Calculated properties

Task: estimate the r2SCAN result for Ti4Ta2C3Sb3 (C2/c).
Answer: Fermi-level DOS projected onto Ti 3d orbitals (per eV per Ti atom) 0.87, Fermi-level DOS projected onto Ta 5d orbitals (per eV per Ta atom) 0.53, Fermi-level DOS projected onto C 2p orbitals (per eV per C atom) 0.077, Fermi-level DOS projected onto Sb 5s orbitals (per eV per Sb atom) 0.019 and Fermi-level DOS projected onto Sb 5p orbitals (per eV per Sb atom) 0.34

Q: What does r2SCAN give for CuNi2Pd8 (C2/m)?
A: The local magnetic moment on Ni is 1.19 μB and the local magnetic moment on Cu is 0.04 μB.